First-principles data

- bare InP(110), surface P atom (bonded to 3 In, and to Zn of the adsorbate; 0.3 Å below the adsorbate-free surface's top heavy atom) beside the adsorbed product of the step ZnEt2 → ZnEt* + Et*, coverage 0.68 per nm²: r²SCAN ΔSCF on r²SCAN+rVV10 geometries (remark: its lab check passed, but had no case like this; the product may have lower forms) core-level P 2p3/2 binding energy (from the vacuum level of the adsorbate-free surface, calibrated to one measured line) 133.49 eV, core-level P 2p3/2 binding-energy shift (relative to the substrate's own line) 0.17 eV, initial-state part of the P 2p3/2 shift (relative to the substrate's own line) -0.06 eV, final-state (screening) part of the P 2p3/2 shift (relative to the substrate's own line) 0.23 eV